Calculated properties

gaseous RuBr2(CO)4⁺, doublet, cation of: dibromotetracarbonylruthenium by ωB97X-D3(BJ) -> smallest C-Ru-C angle 92 degrees, largest C-Ru-C angle 174 degrees
gaseous RuBr2(CO)3⁻, doublet, anion of: dibromotricarbonylruthenium by ωB97X-D3(BJ) -> smallest C-Ru-C angle 93 degrees, largest C-Ru-C angle 96 degrees